{"formula": "a-InGaO (In:Ga = 3:1)", "case": "O atom (bonded to 3 In; to 4 In without the defect; 3.43 Å from the defect) at an O vacancy (charge 0; the missing O was bonded to 1 In and 2 Ga; nearest metals Ga at 1.5 Å, In at 1.9 Å, Ga at 2.4 Å, Ga at 2.7 Å and Ga at 3.5 Å)", "xc": "r2SCAN meta-GGA", "remark": "not checked against measurements; a learned potential made the glass; with the core hole its sign may differ", "initial-state O 1s binding-energy shift (relative to its element's mean in the defect-free film) [eV]": -0.39, "initial-state O 1s binding-energy shift (relative to the same atom without the defect) [eV]": -0.17}